Computed values

Crystal  Symmetry  Functional  Remark  Mixing energy relative to CaBiSe2Br and CaBiTe2Br in the C2/m structure [meV/atom]
BiCaTeSeBr  C2/m  HSE06 hybrid DFT  doubtful: it includes the strain energy of another functional's geometry  -1.514